Calculated properties

| compound | symmetry | method | remark | total magnetic moment per atom [Bohr magnetons per atom] |
|---|---|---|---|---|
| tetragonal rubidium niobate (RbNbO3) | P4bm, #100 | r²SCAN+rVV10 | - | 0.00 |
| rhombohedral NaVF6 | R-3, #148 | r²SCAN+rVV10 | - | 0.00 |
| orthorhombic Pr2MgO4 | Pbam, #55 | DFT-r2SCAN | 4f moments left out | 0.00 |
| monoclinic CaNi2GaO6 | C2/m, #12 | r²SCAN+rVV10 | the magnetic order is undecided | 0.10 |